Calculated properties

dissociation of adsorbed MoO2F2 into adsorbed MoO2F and F on CO-precovered Mo(110) (10.7 CO per nm²), supercell area of 1.12 nm² by RPBE//rev-vdW-DF2 (remark: the barrier may be too high, as the path starts above the reactants' lowest state; the layer rearranges into a higher form than its reference, and a lower one may exist; any barrier to entering the layer is left out) => transition-state energy relative to the gas-phase reactant 1.83 eV